TlBaPbBiAsF5 in P3m1, #156 by HSE06 with spin-orbit coupling → share of Rashba's pattern in the valence edge's spins in HSE06 100 %
BiAsSe2S in R3m, #160 by HSE06 with spin-orbit coupling → share of Rashba's pattern in the valence edge's spins in HSE06 100 %